Calculated properties

compound & system & theory & remark & quadrupolar coupling constant of ⁹¹Zr [MHz] & η$_Q$ \\
\hline
monoclinic ZrO$_2$ & C-vacancy pair (C$_{O}$–v$_{O}$), charge -1, spin 1/2, on the O site with 4 Zr at a mean 2.21 Å and the O site with 3 Zr at a mean 2.09 Å, about C1 symmetry, nucleus: Zr with 5 O at 2.07 to 2.32 Å and 1 C at 2.10 Å, 3.47 Å from the atom with the most spin & HSE06 hybrid DFT & not checked against measurements & 44.9 & 0.78 \\